Calculated properties

1. GaSBr (Pmn21), Al substituting for Ga, 1 in 8: rVV10 energy of substitution -1.15 eV
2. monoclinic RuRh2Co2Al5 (Cm, monoclinic), (010)-oriented surface, 8.2 Å film: optB86b-vdW work function Φ 4.96 eV
3. Nb2C (Pnma): DFT-PBEsol bulk elastic modulus 240 GPa
4. Ni3Ag3Sn2 (Pmm2), neutral Sn vacancy (site 2 of 2), 32-atom cell: DFT-r2SCAN average outward movement of the atoms coordinating the defect site -0.045 angstrom, maximum host-atom displacement 0.346 angstrom
5. tetragonal V2Al (I4/mmm, tetragonal), neutral Va_V, 27-atom cell: DFT-r2SCAN average outward movement of the atoms coordinating the defect site -0.013 angstrom, maximum host-atom displacement 0.188 angstrom
6. orthorhombic germanium(IV) sulfide (GeS2) (Fdd2, orthorhombic), (100)-oriented surface, 11.9 Å film: TPSS (remark: doubtful: it includes the strain energy of another functional's geometry) surface energy per unit area 0.30 J/m^2
7. BS2 (P21/c), Zn substituting for B (site 2 of 2), 1 in 8: r²SCAN+D3(BJ) average distance from the dopant site to its 3 nearest neighbors 2.221 angstrom, atomic volume change ΔΩ/Ω_0 3.033 %
8. V2Ni3 (Cmcm), (100) surface, 12.6 Å film: r²SCAN+rVV10 average DOS within approximately ±0.2 eV of the Fermi level 0.784 states/eV per atom, spin polarization around the Fermi energy 7.89 %, largest on-site spin moment 1.101 μ_B
9. tetragonal ZrTa2N (P4/nmm, tetragonal), (100)-oriented surface, 4.9 Å film: DFT-PBEsol work function Φ 3.49 eV
10. monoclinic Co4Al5Si (C2/m, monoclinic), (010)-oriented surface, 4.0 Å film: DFT-r2SCAN average DOS within approximately ±0.2 eV of the Fermi level 0.797 states/eV per atom
11. tetragonal hafnium orthosilicate (HfSiO4) (I41/amd, tetragonal), Pb_Hf, 1 in 6: DFT-PBEsol energy of substitution 8.80 eV
12. hexagonal TaAgS2 (P63/mmc, hexagonal), (10-10)-oriented surface, 5.7 Å film: DFT-HSE06 (remark: doubtful: it includes the strain energy of another functional's geometry) surface energy per unit area 1.06 J/m^2